Calculated properties

Q: What does DD-RSH-CAM give for O on Se's site in Ge4SeS3 in P-1 (an ordered alloy)?
A: The nearest-neighbour distance dNN of O (neighbour: Ge), charge 0 is 1.96 angstrom and the displacement of O from the lattice site in charge state 0 is 0.64 angstrom.